Computed values

| compound | space group | functional | result |
|---|---|---|---|
| orthorhombic tin sesquiselenide | Pnma | Boltzmann equation in r²SCAN+rVV10 | share of the lattice thermal conductivity that is tunnelling between modes at 300 K by the Boltzmann equation in r2SCAN 10.66 %; ratio of the best direction's lattice thermal conductivity to the worst's at 300 K by the Boltzmann equation in r2SCAN 5.59; lattice thermal conductivity in its worst direction at 300 K by the Boltzmann equation in r2SCAN 0.52 W/(m K); mean width of the phonons, as a share of their frequency, at 300 K by the Boltzmann equation in r2SCAN 2.36 %; mean lattice thermal conductivity at 300 K by the Boltzmann equation in r2SCAN 1.37 W/(m K) |
| rhombohedral Ho₃VO₆ | R3̄ | Boltzmann equation in r²SCAN | share of the lattice thermal conductivity that is tunnelling between modes at 300 K by the Boltzmann equation in r2SCAN 13.29 %; mean width of the phonons, as a share of their frequency, at 300 K by the Boltzmann equation in r2SCAN 2.87 % |
| monoclinic Rb₂TeS₄ | C2/m | Boltzmann equation in r²SCAN | share of the lattice thermal conductivity that is tunnelling between modes at 300 K by the Boltzmann equation in r2SCAN 14.43 %; ratio of the best direction's lattice thermal conductivity to the worst's at 300 K by the Boltzmann equation in r2SCAN 2.66; lattice thermal conductivity in its worst direction at 300 K by the Boltzmann equation in r2SCAN 0.59 W/(m K); mean width of the phonons, as a share of their frequency, at 300 K by the Boltzmann equation in r2SCAN 5.21 %; mean lattice thermal conductivity in r2SCAN at 300 K 0.985 W/(m K) |
| Ra2Sn | Pnma | Boltzmann equation in r²SCAN | share of the lattice thermal conductivity that is tunnelling between modes at 300 K by the Boltzmann equation in r2SCAN 11.41 %; ratio of the lattice thermal conductivity in r2SCAN at 300 K in the best direction to that in the worst 1.15; lattice thermal conductivity in r2SCAN at 300 K in the worst direction 0.56 W/(m K); mean width of the phonons, as a share of their frequency, in r2SCAN at 300 K 2.9 %; mean lattice thermal conductivity at 300 K by the Boltzmann equation in r2SCAN 0.61 W/(m K) |
| rhombohedral InAlO₂ | R3̄m | Boltzmann equation in r²SCAN | share of the lattice thermal conductivity that is tunnelling between modes at 300 K by the Boltzmann equation in r2SCAN 0.40 %; mean width of the phonons, as a share of their frequency, at 300 K by the Boltzmann equation in r2SCAN 0.97 % |
| orthorhombic CaSn₂O₃ | Pnma | Boltzmann equation in r²SCAN | share of the lattice thermal conductivity that is tunnelling between modes at 300 K by the Boltzmann equation in r2SCAN 6.26 %; ratio of the best direction's lattice thermal conductivity to the worst's at 300 K by the Boltzmann equation in r2SCAN 2.78; lattice thermal conductivity in its worst direction at 300 K by the Boltzmann equation in r2SCAN 2.70 W/(m K); mean width of the phonons, as a share of their frequency, at 300 K by the Boltzmann equation in r2SCAN 2.97 %; mean lattice thermal conductivity at 300 K by the Boltzmann equation in r2SCAN 4.36 W/(m K) |
| RuMo2Se4 | P-1 | Boltzmann equation in r²SCAN+rVV10 | share of the lattice thermal conductivity that is tunnelling between modes at 300 K by the Boltzmann equation in r2SCAN 0.67 %; ratio of the best direction's lattice thermal conductivity to the worst's at 300 K by the Boltzmann equation in r2SCAN 1.24; lattice thermal conductivity in its worst direction at 300 K by the Boltzmann equation in r2SCAN 8.96 W/(m K); mean width of the phonons, as a share of their frequency, at 300 K by the Boltzmann equation in r2SCAN 0.48 %; mean lattice thermal conductivity at 300 K by the Boltzmann equation in r2SCAN 10.12 W/(m K); mean lattice thermal conductivity in r2SCAN with dispersion forces at 300 K in grains of 50 nm 3 W/(m K) |
| Sc2SiTe | R-3m | Boltzmann equation in r²SCAN | share of the lattice thermal conductivity that is tunnelling between modes at 300 K by the Boltzmann equation in r2SCAN 0.78 %; mean width of the phonons, as a share of their frequency, at 300 K by the Boltzmann equation in r2SCAN 0.79 % |
| orthorhombic Ba₂BiInS₅ | Cmc2₁ | Boltzmann equation in r²SCAN+rVV10 | share of the lattice thermal conductivity that is tunnelling between modes at 300 K by the Boltzmann equation in r2SCAN 9.41 %; ratio of the best direction's lattice thermal conductivity to the worst's at 300 K by the Boltzmann equation in r2SCAN 2.75; lattice thermal conductivity in its worst direction at 300 K by the Boltzmann equation in r2SCAN 1.02 W/(m K); mean width of the phonons, as a share of their frequency, at 300 K by the Boltzmann equation in r2SCAN 2.78 %; mean lattice thermal conductivity at 300 K by the Boltzmann equation in r2SCAN 1.66 W/(m K) |
| BaGa12O19 | P63mc | Boltzmann equation in r²SCAN | share of the lattice thermal conductivity that is tunnelling between modes at 300 K by the Boltzmann equation in r2SCAN 19.23 %; mean width of the phonons, as a share of their frequency, at 300 K by the Boltzmann equation in r2SCAN 2.25 % |
| Y2CS | R-3m | Boltzmann equation in r²SCAN | share of the lattice thermal conductivity that is tunnelling between modes at 300 K by the Boltzmann equation in r2SCAN 1.00 %; ratio of the best direction's lattice thermal conductivity to the worst's at 300 K by the Boltzmann equation in r2SCAN 1.33; lattice thermal conductivity in its worst direction at 300 K by the Boltzmann equation in r2SCAN 9.97 W/(m K); mean width of the phonons, as a share of their frequency, at 300 K by the Boltzmann equation in r2SCAN 1.45 %; mean lattice thermal conductivity in r2SCAN at 300 K 12.2 W/(m K) |
| ottemannite Sn2S3 | Pnma | Boltzmann equation in r²SCAN+rVV10 | share of the lattice thermal conductivity that is tunnelling between modes at 300 K by the Boltzmann equation in r2SCAN 8.00 %; ratio of the best direction's lattice thermal conductivity to the worst's at 300 K by the Boltzmann equation in r2SCAN 5.83; lattice thermal conductivity in its worst direction at 300 K by the Boltzmann equation in r2SCAN 0.77 W/(m K); mean width of the phonons, as a share of their frequency, at 300 K by the Boltzmann equation in r2SCAN 2.40 %; mean lattice thermal conductivity at 300 K by the Boltzmann equation in r2SCAN 2.09 W/(m K) |
| pyrochlore lutetium stannate | - | Boltzmann equation in r²SCAN | share of the lattice thermal conductivity that is tunnelling between modes at 300 K by the Boltzmann equation in r2SCAN 25.83 %; ratio of the best direction's lattice thermal conductivity to the worst's at 300 K by the Boltzmann equation in r2SCAN 1.00; lattice thermal conductivity in r2SCAN at 300 K in the worst direction 2.27 W/(m K); mean width of the phonons, as a share of their frequency, at 300 K by the Boltzmann equation in r2SCAN 5.19 %; mean lattice thermal conductivity at 300 K by the Boltzmann equation in r2SCAN 2.27 W/(m K) |
| stannite Cu2ZnSiTe4 | I-42m | Boltzmann equation in r²SCAN | share of the lattice thermal conductivity that is tunnelling between modes at 300 K by the Boltzmann equation in r2SCAN 1.38 %; ratio of the best direction's lattice thermal conductivity to the worst's at 300 K by the Boltzmann equation in r2SCAN 1.26; lattice thermal conductivity in its worst direction at 300 K by the Boltzmann equation in r2SCAN 7.32 W/(m K); mean width of the phonons, as a share of their frequency, in r2SCAN at 300 K 1.0 %; mean lattice thermal conductivity at 300 K by the Boltzmann equation in r2SCAN 8.61 W/(m K) |
| orthorhombic Sr2Si | Pnma | Boltzmann equation in r²SCAN | share of the lattice thermal conductivity that is tunnelling between modes at 300 K by the Boltzmann equation in r2SCAN 9.00 %; ratio of the best direction's lattice thermal conductivity to the worst's at 300 K by the Boltzmann equation in r2SCAN 1.19; lattice thermal conductivity in its worst direction at 300 K by the Boltzmann equation in r2SCAN 1.39 W/(m K); mean width of the phonons, as a share of their frequency, at 300 K by the Boltzmann equation in r2SCAN 2.20 %; mean lattice thermal conductivity in r2SCAN at 300 K 1.5 W/(m K) |
| orthorhombic Mg₂PN₃ | Cmc2₁ | Boltzmann equation in r²SCAN | share of the lattice thermal conductivity that is tunnelling between modes at 300 K by the Boltzmann equation in r2SCAN 1.44 %; ratio of the best direction's lattice thermal conductivity to the worst's at 300 K by the Boltzmann equation in r2SCAN 1.42; lattice thermal conductivity in its worst direction at 300 K by the Boltzmann equation in r2SCAN 22.69 W/(m K); mean width of the phonons, as a share of their frequency, at 300 K by the Boltzmann equation in r2SCAN 0.90 %; mean lattice thermal conductivity at 300 K by the Boltzmann equation in r2SCAN 28.02 W/(m K); mean lattice thermal conductivity in r2SCAN at 300 K in grains of 20 nm 8.17 W/(m K) |
| monoclinic NaSbI₄ | C2/m | Boltzmann equation in r²SCAN+rVV10 | share of the lattice thermal conductivity that is tunnelling between modes at 300 K by the Boltzmann equation in r2SCAN 14.60 %; ratio of the best direction's lattice thermal conductivity to the worst's at 300 K by the Boltzmann equation in r2SCAN 4.59; lattice thermal conductivity in its worst direction at 300 K by the Boltzmann equation in r2SCAN 0.33 W/(m K); mean width of the phonons, as a share of their frequency, at 300 K by the Boltzmann equation in r2SCAN 7.68 %; mean lattice thermal conductivity at 300 K by the Boltzmann equation in r2SCAN 0.82 W/(m K) |
| tetragonal LuPaO₄ | P4/mmm | Boltzmann equation in r²SCAN | share of the lattice thermal conductivity that is tunnelling between modes at 300 K by the Boltzmann equation in r2SCAN 5.00 %; ratio of the best direction's lattice thermal conductivity to the worst's at 300 K by the Boltzmann equation in r2SCAN 1.17; lattice thermal conductivity in r2SCAN at 300 K in the worst direction 9.30 W/(m K); mean width of the phonons, as a share of their frequency, at 300 K by the Boltzmann equation in r2SCAN 2.80 %; mean lattice thermal conductivity at 300 K by the Boltzmann equation in r2SCAN 10.38 W/(m K) |
| orthorhombic Mg₂CdSeS₂ | Cmc2₁ | Boltzmann equation in r²SCAN | share of the lattice thermal conductivity that is tunnelling between modes at 300 K by the Boltzmann equation in r2SCAN 1.94 %; ratio of the best direction's lattice thermal conductivity to the worst's at 300 K by the Boltzmann equation in r2SCAN 1.37; lattice thermal conductivity in r2SCAN at 300 K in the worst direction 5.91 W/(m K); mean width of the phonons, as a share of their frequency, at 300 K by the Boltzmann equation in r2SCAN 1.14 %; mean lattice thermal conductivity at 300 K by the Boltzmann equation in r2SCAN 6.87 W/(m K) |
| monoclinic hafnium tungstate | C2/c | Boltzmann equation in r²SCAN | share of the lattice thermal conductivity that is tunnelling between modes at 300 K by the Boltzmann equation in r2SCAN 18.62 %; ratio of the best direction's lattice thermal conductivity to the worst's at 300 K by the Boltzmann equation in r2SCAN 1.38; lattice thermal conductivity in its worst direction at 300 K by the Boltzmann equation in r2SCAN 1.96 W/(m K); mean width of the phonons, as a share of their frequency, at 300 K by the Boltzmann equation in r2SCAN 2.45 %; mean lattice thermal conductivity in r2SCAN at 300 K 2.36 W/(m K) |
| orthorhombic Y2TiO5 | Pnma | Boltzmann equation in r²SCAN | share of the lattice thermal conductivity that is tunnelling between modes at 300 K by the Boltzmann equation in r2SCAN 7.27 %; ratio of the best direction's lattice thermal conductivity to the worst's at 300 K by the Boltzmann equation in r2SCAN 1.69; lattice thermal conductivity in its worst direction at 300 K by the Boltzmann equation in r2SCAN 6.30 W/(m K); mean width of the phonons, as a share of their frequency, in r2SCAN at 300 K 2.0 %; mean lattice thermal conductivity at 300 K by the Boltzmann equation in r2SCAN 7.88 W/(m K) |
| alpha-calcium zinc phosphate | - | Boltzmann equation in r²SCAN | share of the lattice thermal conductivity that is tunnelling between modes at 300 K by the Boltzmann equation in r2SCAN 17.24 %; ratio of the best direction's lattice thermal conductivity to the worst's at 300 K by the Boltzmann equation in r2SCAN 1.45; lattice thermal conductivity in its worst direction at 300 K by the Boltzmann equation in r2SCAN 1.76 W/(m K); mean width of the phonons, as a share of their frequency, at 300 K by the Boltzmann equation in r2SCAN 3.52 %; mean lattice thermal conductivity at 300 K by the Boltzmann equation in r2SCAN 2.15 W/(m K); mean lattice thermal conductivity in r2SCAN at 300 K in grains of 20 nm 1.16 W/(m K) |
| orthorhombic Mg₂CdTeSe₂ | Cmc2₁ | Boltzmann equation in r²SCAN+rVV10 | share of the lattice thermal conductivity that is tunnelling between modes at 300 K by the Boltzmann equation in r2SCAN 2.00 %; ratio of the best direction's lattice thermal conductivity to the worst's at 300 K by the Boltzmann equation in r2SCAN 1.29; lattice thermal conductivity in its worst direction at 300 K by the Boltzmann equation in r2SCAN 3.89 W/(m K); mean width of the phonons, as a share of their frequency, at 300 K by the Boltzmann equation in r2SCAN 1.20 %; mean lattice thermal conductivity at 300 K by the Boltzmann equation in r2SCAN 4.40 W/(m K) |
| monoclinic Cu₂Al₂Te₃Se | C2 | Boltzmann equation in r²SCAN | share of the lattice thermal conductivity that is tunnelling between modes at 300 K by the Boltzmann equation in r2SCAN 0.92 %; ratio of the best direction's lattice thermal conductivity to the worst's at 300 K by the Boltzmann equation in r2SCAN 1.15; lattice thermal conductivity in its worst direction at 300 K by the Boltzmann equation in r2SCAN 7.08 W/(m K); mean width of the phonons, as a share of their frequency, at 300 K by the Boltzmann equation in r2SCAN 1.44 %; mean lattice thermal conductivity at 300 K by the Boltzmann equation in r2SCAN 7.67 W/(m K) |
| Na6TeO6 | R-3 | Boltzmann equation in r²SCAN | share of the lattice thermal conductivity that is tunnelling between modes at 300 K by the Boltzmann equation in r2SCAN 9.47 %; ratio of the best direction's lattice thermal conductivity to the worst's at 300 K by the Boltzmann equation in r2SCAN 1.63; lattice thermal conductivity in its worst direction at 300 K by the Boltzmann equation in r2SCAN 2.80 W/(m K); mean width of the phonons, as a share of their frequency, at 300 K by the Boltzmann equation in r2SCAN 2.62 %; mean lattice thermal conductivity at 300 K by the Boltzmann equation in r2SCAN 3.98 W/(m K); mean lattice thermal conductivity in r2SCAN at 300 K in grains of 20 nm 2.3 W/(m K) |
| trigonal CaZrTeO₆ | P312 | Boltzmann equation in r²SCAN | share of the lattice thermal conductivity that is tunnelling between modes at 300 K by the Boltzmann equation in r2SCAN 2.95 %; ratio of the best direction's lattice thermal conductivity to the worst's at 300 K by the Boltzmann equation in r2SCAN 1.84; lattice thermal conductivity in its worst direction at 300 K by the Boltzmann equation in r2SCAN 3.85 W/(m K); mean width of the phonons, as a share of their frequency, at 300 K by the Boltzmann equation in r2SCAN 1.40 %; mean lattice thermal conductivity in r2SCAN at 300 K 6 W/(m K) |
| orthorhombic KGaSb₄ | Pnma | Boltzmann equation in r²SCAN | share of the lattice thermal conductivity that is tunnelling between modes at 300 K by the Boltzmann equation in r2SCAN 5.31 %; ratio of the best direction's lattice thermal conductivity to the worst's at 300 K by the Boltzmann equation in r2SCAN 4.62; lattice thermal conductivity in its worst direction at 300 K by the Boltzmann equation in r2SCAN 0.64 W/(m K); mean width of the phonons, as a share of their frequency, at 300 K by the Boltzmann equation in r2SCAN 1.65 %; mean lattice thermal conductivity at 300 K by the Boltzmann equation in r2SCAN 1.42 W/(m K) |
| rhombohedral Nd₂Ga₂Se | R3̄m | Boltzmann equation in r²SCAN | share of the lattice thermal conductivity that is tunnelling between modes at 300 K by the Boltzmann equation in r2SCAN 0.98 %; mean width of the phonons, as a share of their frequency, in r2SCAN at 300 K 0.7 % |
| Dy3GaO6 | Cmc21 | Boltzmann equation in r²SCAN | share of the lattice thermal conductivity that is tunnelling between modes at 300 K by the Boltzmann equation in r2SCAN 5.73 %; ratio of the best direction's lattice thermal conductivity to the worst's at 300 K by the Boltzmann equation in r2SCAN 1.49; lattice thermal conductivity in r2SCAN at 300 K in the worst direction 4.88 W/(m K); mean width of the phonons, as a share of their frequency, at 300 K by the Boltzmann equation in r2SCAN 1.83 %; mean lattice thermal conductivity at 300 K by the Boltzmann equation in r2SCAN 5.93 W/(m K) |
| orthorhombic Cu₃VTe₂S₂ | Cmm2 | Boltzmann equation in r²SCAN+rVV10 | share of the lattice thermal conductivity that is tunnelling between modes at 300 K by the Boltzmann equation in r2SCAN 0.45 %; ratio of the best direction's lattice thermal conductivity to the worst's at 300 K by the Boltzmann equation in r2SCAN 1.15; lattice thermal conductivity in its worst direction at 300 K by the Boltzmann equation in r2SCAN 7.97 W/(m K); mean width of the phonons, as a share of their frequency, in r2SCAN with dispersion forces at 300 K 1.4 %; mean lattice thermal conductivity in r2SCAN with dispersion forces at 300 K 8.64 W/(m K) |
| scheelite-type zirconium orthogermanate | - | Boltzmann equation in r²SCAN | share of the lattice thermal conductivity that is tunnelling between modes at 300 K by the Boltzmann equation in r2SCAN 2.94 %; ratio of the best direction's lattice thermal conductivity to the worst's at 300 K by the Boltzmann equation in r2SCAN 1.59; lattice thermal conductivity in its worst direction at 300 K by the Boltzmann equation in r2SCAN 9.52 W/(m K); mean width of the phonons, as a share of their frequency, at 300 K by the Boltzmann equation in r2SCAN 1.10 %; mean lattice thermal conductivity at 300 K by the Boltzmann equation in r2SCAN 13.25 W/(m K) |
| trigonal NaCaNdF₆ | P3 | Boltzmann equation in r²SCAN | share of the lattice thermal conductivity that is tunnelling between modes at 300 K by the Boltzmann equation in r2SCAN 13.34 %; ratio of the best direction's lattice thermal conductivity to the worst's at 300 K by the Boltzmann equation in r2SCAN 1.64; lattice thermal conductivity in its worst direction at 300 K by the Boltzmann equation in r2SCAN 2.42 W/(m K); mean width of the phonons, as a share of their frequency, at 300 K by the Boltzmann equation in r2SCAN 3.00 %; mean lattice thermal conductivity in r2SCAN at 300 K 2.93 W/(m K) |